Computed values

formula & case & theory & remark & infrared band strength per cell for out-of-plane polarisation [km/mol] \\
\hline
OH-terminated α-cristobalite SiO₂(101) with 4.9 single Si-OH groups per nm² & band of the Si-O stretch of OH bonded to Si (mixed with the bend of OH bonded to Si; motion of the slab's own bonds; the lower in wavenumber of 2 such; 2 modes per cell) at the reacting site before the step O-H* + Ir(MeCp)(chd) → O-Ir(chd)* + MeCpH (chd = 1,3-cyclohexadiene), 1.6 nm² cell & DFT (PBEsol) & not checked against measurements & 180 \\